DFT results

AuNaCs$_2$O (P4/mmm, No. 123) by SevenNet-l3i5+D3(BJ) (machine-learned potential) => bulk modulus B$_0$ 19 GPa
Hg$_4$SSe$_3$ (P$\bar{4}$m2, No. 115) by PET-MAD-S 1.6 (machine-learned potential) => bulk modulus B$_0$ 48 GPa
GaRhLa$_2$ (Amm2, No. 38) by SevenNet-l3i5 (machine-learned potential) (remark: doubtful: it relaxed to a cell whose proportions differ from the given one's by over 8%) => bulk modulus B$_0$ 65 GPa
FeSn4 (I4/mmm) by r2SCAN => bulk modulus B$_0$ 78 GPa